Compound, Theory, Remark, Result
"GaP with 10^19 zinc dopant atoms per cubic centimetre, synthesized at 1000 °C with the anion share set to 0.58", VASP (PBEsol), -, log10 of the p-type carrier density in 1/cm³ 19.00; acceptor level above the valence band maximum 0.0404 eV; supersaturation expressed as a chemical potential difference -0.783 eV
"CdTe with 10^17.75 arsenic dopant atoms per cubic centimetre, synthesized at 1000 °C with the anion share set to 0.2", VASP (PBEsol with hybrid band edges), -, log10 of the p-type carrier density in 1/cm³ 17.34; base-10 logarithm of the compensating charge per cubic centimeter 17.29; supersaturation expressed as a chemical potential difference -0.679 eV
"BAs, doped with 10^18.75 cm⁻³ Be, grown at 900 °C with anion share 0.1", VASP (PBEsol), -, log10 of the p-type carrier density in 1/cm³ 18.75; log10 of the solubility limit in cm⁻³ 19.87; supersaturation expressed as a chemical potential difference -0.467 eV
"ZnTe with 10^20.1 arsenic dopant atoms per cubic centimetre, synthesized at 1000 °C with the anion share set to 0.2", our DFT code (r²SCAN), -, log10 of the p-type carrier density in 1/cm³ 20.10; acceptor level above the valence band maximum 0.0447 eV; base-10 logarithm of the compensating charge per cubic centimeter 16.05; supersaturation expressed as a chemical potential difference -0.249 eV
"CuGaO2:Mg (N_Mg = 10^18.5 cm⁻³, T_growth = 1100 °C, anion share = 0.65, Cu share = 1)", our DFT code (r²SCAN), -, log10 of the p-type carrier density in 1/cm³ 20.13; supersaturation expressed as a chemical potential difference -1.21 eV
"450 °C-annealed GaSb with a GaAs content of 45% and zinc doping of 10^17.8 cm⁻³ (growth conditions: 700 °C, anion share 0.5, 10^−1 bar hydrogen)", our DFT code (r²SCAN), -, log10 of the p-type carrier density in 1/cm³ 17.76; supersaturation expressed as a chemical potential difference -1.11 eV
"ZnTe with 10^18.82 phosphorus dopant atoms per cubic centimetre, synthesized at 850 °C with the anion share set to 0.55", VASP (PBEsol), -, log10 of the p-type carrier density in 1/cm³ 18.91; acceptor level above the valence band maximum 0.0447 eV; base-10 logarithm of the compensating charge per cubic centimeter 12.39; supersaturation expressed as a chemical potential difference -0.469 eV
"AlSb grown in a hydrogen ambient (10^−1 bar, 500 °C, anion share 0.6) with Zn at a doping level of 10^19.35 cm⁻³ and given a post-growth anneal at 400 °C", VASP (PBEsol with hybrid band edges), -, log10 of the p-type carrier density in 1/cm³ 19.32; base-10 logarithm of the compensating charge per cubic centimeter 17.75; supersaturation expressed as a chemical potential difference 0.0860 eV
"CuScO2, doped with 10^19.85 cm⁻³ Mg, grown at 1100 °C with anion share 0 and copper share 0", VASP (PBEsol with hybrid band edges), -, log10 of the p-type carrier density in 1/cm³ 18.68; supersaturation expressed as a chemical potential difference -0.181 eV
"WSe2 with 10^20.46 niobium dopant atoms per cubic centimetre, synthesized at 1100 °C with the anion share set to 0.6", our DFT code (r²SCAN), -, log10 of the p-type carrier density in 1/cm³ 20.46; acceptor level above the valence band maximum 0.0823 eV; log10 of the solubility limit in cm⁻³ 21.08; supersaturation expressed as a chemical potential difference -0.413 eV
"Si, doped with 10^19.95 cm⁻³ Al, grown at 650 °C with 10^−1.5 bar of hydrogen, annealed at 650 °C", VASP (PBEsol with hybrid band edges), -, log10 of the p-type carrier density in 1/cm³ 19.67; acceptor level above the valence band maximum 0.0327 eV; base-10 logarithm of the compensating charge per cubic centimeter 19.14; log10 of the solubility limit in cm⁻³ 17.99; supersaturation expressed as a chemical potential difference 0.621 eV
diamond (C) doped with boron to 10^19 cm⁻³ at a growth temperature of 1700 °C, HSE06 (33% exact exchange in cubic BN) defect energies in mass action, -, log10 of the p-type carrier density in 1/cm³ 17.18; supersaturation expressed as a chemical potential difference -0.581 eV
"SnSe with 10^19.92 sodium dopant atoms per cubic centimetre, synthesized at 700 °C with the anion share set to 1", HSE (33% exact exchange) defect energies in mass action, -, log10 of the p-type carrier density in 1/cm³ 20.06; base-10 logarithm of the compensating charge per cubic centimeter 17.06; supersaturation expressed as a chemical potential difference -0.0518 eV
"SnS grown in a hydrogen ambient (10^−4 bar, 700 °C, anion share 1) with Na at a doping level of 10^19.4 cm⁻³ and given a post-growth anneal at 350 °C", VASP (PBEsol), "hydrogen from H2 or its compound with the anion, whichever gives it the lower chemical potential", log10 of the p-type carrier density in 1/cm³ 20.16; acceptor level above the valence band maximum 0.00140 eV; supersaturation expressed as a chemical potential difference -0.447 eV
"3C-SiC, doped with 10^20.2 cm⁻³ Al, grown at 1600 °C with anion share 1", VASP (PBEsol), -, log10 of the p-type carrier density in 1/cm³ 20.20; base-10 logarithm of the compensating charge per cubic centimeter 16.26; supersaturation expressed as a chemical potential difference 0.0731 eV
"Si, doped with 10^20 cm⁻³ Ga, grown at 1200 °C with 10^−2 bar of hydrogen, annealed at 375 °C", VASP (PBEsol with hybrid band edges), -, log10 of the p-type carrier density in 1/cm³ 20.00; acceptor level above the valence band maximum 0.0431 eV; log10 of the solubility limit in cm⁻³ 20.04; supersaturation expressed as a chemical potential difference -0.0254 eV
"CuI with 10^15.1 selenium dopant atoms per cubic centimetre, synthesized at 200 °C with the anion share set to 1", VASP (PBEsol with hybrid band edges), -, log10 of the p-type carrier density in 1/cm³ 19.03; acceptor level above the valence band maximum 0.375 eV; base-10 logarithm of the compensating charge per cubic centimeter 16.11; log10 of the solubility limit in cm⁻³ 15.10; supersaturation expressed as a chemical potential difference -0.000220 eV
"Ga-doped SiGe (10% Ge, [Ga] = 10^20.22 cm⁻³) grown at 900 °C", VASP (PBEsol with hybrid band edges), -, log10 of the p-type carrier density in 1/cm³ 20.22; log10 of the solubility limit in cm⁻³ 19.64; supersaturation expressed as a chemical potential difference 0.289 eV
"10% CdTe-alloyed ZnTe:As (N_As = 10^20.1 cm⁻³, T_growth = 600 °C, anion share = 0.1)", VASP (PBEsol with hybrid band edges), -, log10 of the p-type carrier density in 1/cm³ 19.70; acceptor level above the valence band maximum 0.0519 eV; base-10 logarithm of the compensating charge per cubic centimeter 19.81; supersaturation expressed as a chemical potential difference 0.457 eV
"4H-SiC crystal grown in hydrogen (10^−1 bar, 2000 °C, anion share 0.5) with Al incorporated at 10^17 cm⁻³ and then heat-treated at 1200 °C", VASP (PBEsol), "hydrogen from H2 or its compound with the anion, whichever gives it the lower chemical potential", log10 of the p-type carrier density in 1/cm³ 16.73; base-10 logarithm of the compensating charge per cubic centimeter 14.73; supersaturation expressed as a chemical potential difference -2.01 eV
"Ga-doped GeSi (20% Si, [Ga] = 10^20.47 cm⁻³) grown at 900 °C", VASP (PBEsol with hybrid band edges), -, log10 of the p-type carrier density in 1/cm³ 20.47; acceptor level above the valence band maximum 0.0151 eV
"WS2 with 10^20.7 niobium dopant atoms per cubic centimetre, synthesized at 1100 °C with the anion share set to 0.9", VASP (PBEsol), -, log10 of the p-type carrier density in 1/cm³ 20.70; supersaturation expressed as a chemical potential difference -0.229 eV
"GaP, doped with 10^17 cm⁻³ C, grown at 1000 °C with anion share 0", our DFT code (r²SCAN), -, log10 of the p-type carrier density in 1/cm³ 16.98; acceptor level above the valence band maximum 0.0392 eV; log10 of the solubility limit in cm⁻³ 16.95; supersaturation expressed as a chemical potential difference 0.0146 eV
"40% AlAs-alloyed AlSb:Be (N_Be = 10^19 cm⁻³, T_growth = 800 °C, anion share = 0.5)", HSE (33% exact exchange) defect energies in mass action, -, log10 of the p-type carrier density in 1/cm³ 19.00; log10 of the solubility limit in cm⁻³ 18.88; supersaturation expressed as a chemical potential difference 0.0513 eV
"10% WSe2-alloyed MoSe2:Ta (N_Ta = 10^20.65 cm⁻³, T_growth = 1100 °C, anion share = 0.75)", VASP (PBEsol with hybrid band edges), -, log10 of the p-type carrier density in 1/cm³ 20.65; acceptor level above the valence band maximum 0.162 eV; log10 of the solubility limit in cm⁻³ 20.74; supersaturation expressed as a chemical potential difference -0.0600 eV
"GaSe with 10^16.2 cadmium dopant atoms per cubic centimetre, synthesized at 650 °C with the anion share set to 0.9", our DFT code (r²SCAN), -, log10 of the p-type carrier density in 1/cm³ 16.11; acceptor level above the valence band maximum 0.124 eV; supersaturation expressed as a chemical potential difference -0.291 eV
"GaSb with 10^20.15 zinc dopant atoms per cubic centimetre, synthesized at 700 °C with the anion share set to 1", our DFT code (r²SCAN), -, log10 of the p-type carrier density in 1/cm³ 20.15; base-10 logarithm of the compensating charge per cubic centimeter 16.41; supersaturation expressed as a chemical potential difference -0.510 eV
"GaSb with 10^20.01 cadmium dopant atoms per cubic centimetre, synthesized at 700 °C with the anion share set to 0.9", HSE (33% exact exchange) defect energies in mass action, -, log10 of the p-type carrier density in 1/cm³ 20.01; log10 of the solubility limit in cm⁻³ 20.06; supersaturation expressed as a chemical potential difference -0.0275 eV
"CuI with 20% CuBr, doped with 10^15 cm⁻³ Li, grown at 350 °C with anion share 0.72", VASP (PBEsol with hybrid band edges), -, log10 of the p-type carrier density in 1/cm³ 18.80; acceptor level above the valence band maximum 0.167 eV
"GaAs with 10^17.8 zinc dopant atoms per cubic centimetre, synthesized at 850 °C with the anion share set to 1", our DFT code (r²SCAN), -, log10 of the p-type carrier density in 1/cm³ 17.72; supersaturation expressed as a chemical potential difference -1.07 eV
"CdTe with 10^16.75 arsenic dopant atoms per cubic centimetre, synthesized at 1000 °C with the anion share set to 0.2", our DFT code (r²SCAN), -, log10 of the p-type carrier density in 1/cm³ 17.68; acceptor level above the valence band maximum 0.0518 eV; log10 of the solubility limit in cm⁻³ 20.09; supersaturation expressed as a chemical potential difference -1.34 eV
"AlAs with 10^18.1 beryllium dopant atoms per cubic centimetre, synthesized at 600 °C with the anion share set to 0.42", VASP (PBEsol with hybrid band edges), -, log10 of the p-type carrier density in 1/cm³ 17.22; acceptor level above the valence band maximum 0.0690 eV; base-10 logarithm of the compensating charge per cubic centimeter 17.61; supersaturation expressed as a chemical potential difference 0.0544 eV